Computed values

We ran transition-state theory on RPBE//r²SCAN+rVV10 on the etch step (*Si)2(*SiF)Si• + CF4(g) → (*Si)2(*SiF)SiF + CF3(g) (the dangling bond taking F from CF4) on Si(100)-(2×1):F with one F on each dimer atom (surface unit cell of 1.18 nm²) (remark: r2SCAN+rVV10 missed its lab check on barriers; its electronic state is in doubt; semilocal DFT tends to lower or remove radicals' barriers) and found that its log10(rate/s⁻¹) per free site, from the gas at 1 Torr and 25 °C is -17.2, its log10(rate/s⁻¹) per free site, from the gas at 1 Torr and 250 °C is -8.4 and its log10(rate/s⁻¹) per free site, from the gas at 1 Torr and 600 °C is -3.4.

We ran transition-state theory on RPBE//r²SCAN+rVV10 on the reaction O-HfCl3* + HCOOH → O-HfCl2(O2CH)* + HCl (co-reactant's ligand exchange; following O-H* + HfCl4 → O-HfCl3* + HCl; the grafted Hf is bonded to one O and one OH of the surface) on α-cristobalite SiO2(101) with 4.9 single silanols per nm² (1.63 nm² cell) (remark: r2SCAN+rVV10 missed its lab check on barriers; the products lie above the transition state; the saddle may be that of another motion) and found that its log10(rate/s⁻¹) per free site from the gas at 1 Torr, 100 °C is -2.8, its log10(rate/s⁻¹) per free site from the gas at 1 Torr, 200 °C is -2.0, its log10(rate/s⁻¹) per free site from the gas at 1 Torr, 300 °C is -1.4, its log10(rate/s⁻¹) per free site from the gas at 1 Torr, 400 °C is -1.0, its log10(k/s⁻¹) from the adsorbed state at 100 °C is 5.8 and its log10(k/s⁻¹) from the adsorbed state at 200 °C is 7.3.